Simulation summary

DFT (r2SCAN) predicts that Hf substituting for Y (next to 2 Pt, 1 S and 3 Se) in Y4PtSe2S (P2/m) (1 in 16) has a substitution energy of 1.4 eV.
PET-OMat-S (machine-learned potential) predicts that Sr substituting for Ca in CaSnO3 (No. 148) (1/6 substitution) has a substitution energy of 0.4 eV.
DFT-PBEsol gives Pb substituting for Ta in TaPd (No. 129) (1/16 substitution) a substitution energy of 1.2 eV.
DFT (r2SCAN) gives Mg substituting for Sc in Sc2Pd4ZnIn (No. 166) (1/8 substitution) a substitution energy of 0.8 eV.
MACE-MPA-0 (machine-learned potential) predicts that Ge substituting for Si in YMo2Si2C (P4/mmm) (1 in 16) has a substitution energy of 0.3 eV.
optB86b-vdW predicts that Ir substituting for Co in Co2HfSi2 (No. 139) (1/10 substitution) (remark: doubtful: it includes the strain energy of another functional's geometry) has a substitution energy of -0.1 eV.
r²SCAN+SOC predicts that Ti substituting for Nb in A15 Nb3Sn (No. 223) (1/24 substitution) (remark: doubtful: it includes the strain energy of another functional's geometry) has a substitution energy of -0.1 eV.
DFT (LDA) predicts that Fe substituting for Ni in Zr2NiGe2 (No. 12) (1/6 substitution) (remark: doubtful: it includes the strain energy of another functional's geometry) has a substitution energy of 0.6 eV.
GAM gives As substituting for Se in MnNi3Se4 (No. 215) (1/16 substitution) a substitution energy of 0.4 eV.
DFT-PBEsol gives Ru substituting for Ir (site 2 of 3) in Y2FeIr4P3 (No. 21) (1/12 substitution) a substitution energy of -0.3 eV.
DFT (r2SCAN) predicts that Ge substituting for Ga (site 2 of 4) in InGa2AsSb2 (No. 156) (1/12 substitution) (remark: doubtful) has a substitution energy of 1.0 eV.
r²SCAN+SOC predicts that Zr substituting for Y (site 1 of 2) in Y3Sc2InN6 (No. 12) (1/9 substitution) has a substitution energy of -0.4 eV.
DFT-PBEsol predicts that Hg substituting for Ga (site 1 of 3) in InGa3Al2N6 (No. 156) (1/12 substitution) has a substitution energy of 4.7 eV.
hybrid DFT (HSE06) predicts that Hg substituting for Al (site 2 of 6) in GaAl6NP6 (No. 8) (1/18 substitution) (remark: doubtful) has a substitution energy of 3.0 eV.
DFT-PBEsol gives Au substituting for Ag (13-fold site) in BaMg2Ag4Zn (No. 166) (1/16 substitution) a substitution energy of -0.6 eV.
OFR2 gives C substituting for B in Mg3BN3 (No. 123) (1/8 substitution) (remark: doubtful: it includes the strain energy of another functional's geometry) a substitution energy of 3.2 eV.
r²SCAN+rVV10 predicts that Al substituting for Fe (site 2 of 5) in Fe5Co2Ni (No. 160) (1/20 substitution) (remark: doubtful: it includes the strain energy of another functional's geometry) has a substitution energy of -0.8 eV.
PET-MAD-S 1.6 (machine-learned potential) gives Br substituting for S in rhombohedral β-CuCNS (1/8 substitution) a substitution energy of 1.8 eV.
DFT (r2SCAN) predicts that C substituting for N (next to 2 Al, 3 In and 1 Sc) in ScIn2AlN4 (No. 10) (1/16 substitution) has a substitution energy of 3.4 eV.
SevenNet-l3i5 (machine-learned potential) gives Li substituting for Na in NaBe4As3 (No. 123) (1/8 substitution) a substitution energy of 0.3 eV.
hybrid DFT (HSE06) gives Pb substituting for Al in CoAl2 (No. 123) (1/16 substitution) a substitution energy of 2.2 eV.
r²SCAN+rVV10 predicts that Sb substituting for Mo in W3MoS3Se5 (No. 6) (1/4 substitution) has a substitution energy of 5.0 eV.
PET-OMat-S (machine-learned potential) predicts that Li substituting for Pb (site 2 of 5) in Pb5Sn2Se2Te5 (No. 8) (1/15 substitution) has a substitution energy of -0.8 eV.
PET-OMat-S (machine-learned potential) predicts that Sb substituting for Se (site 2 of 2) in a sheet of Mo2SSe2Te (1/12 substitution) has a substitution energy of 1.4 eV.